The point defect Al_As[0] in aluminium arsenide (54-atom cell, Al-rich growth conditions) was studied in PBEsol (remark: doubtful), where its formation energy equals 2.8 eV.
Within r2SCAN-L, the point defect Sc_Sn[0] in Sb3 Sc10 Sn3 (space group P6̄2m) (calculated in a cell of 32 atoms) is found to have a density of states within about 0.4 eV of the Fermi level of 0.967 states/eV per atom.
Within r2SCAN, the (101) surface of Lu2BiO2 (space group I4/mmm) (3.6 Å film) is found to have a mean distance to the nearest neighbour of 2.290 Å, a distance between the film's outermost nuclei of 2.048 Å and a shortest distance between two atoms of 2.080 Å.
Y3Ru2In (space group P4/mmm) was studied in PET-OMat-S (machine-learned potential), where its formation energy equals -0.4 eV per atom.
Within r2SCAN, a neutral Yb vacancy in YbZn2As2 (space group P-3m1) (30-atom cell, from the pure elements) (remark: doubtful) is found to have a formation energy of 2.8 eV.
Mn3 Ni1 Si4 Y2 (space group P4̄m2) was studied in r2SCAN, where its density of states within about 0.4 eV of the Fermi level equals 0.511 states/eV per atom, its spin polarisation near the Fermi level equals -5.80 % and its largest spin moment on one atom equals 3.353 μB.
ordered MgSe₀.₂S₀.₆Te₀.₂ (space group Cm) was studied in PET-OMAD-S (machine-learned potential), where its volume equals 20 Å³ per atom.
Within r2SCAN+SOC, Pd1 S2 V1(112̄0) (space group P6̄m2) (t_film = 6.1 Å) is found to have a work function of 4.8 eV.